First-principles data

compound & symmetry & system & method & result \\
\hline
ZrCoH3 & Cmcm & spins ferromagnetic & PBEsol & enthalpy of formation -0.51 eV atom⁻¹ \\
CoSe & P63/mmc & -2.4% uniaxial strain along [0001] & PBE & mean density of states in a window of roughly ±0.2 eV centred on E$_{F}$ 0.892 states/eV per atom \\
cobalt platinum nickel silicide (CoPtNi$_{2}$Si$_{4}$) & Pm, #6 & -1.2% biaxial strain in the (001) plane & SevenNet-0 (machine-learned potential) & cell volume per atom 12.7 Å^3/atom \\
Si2GeO6 & C2 & -1.5% uniaxial strain along [100] & PET-OMAD-S (machine-learned potential) & cell volume per atom 13.0 Å^3/atom \\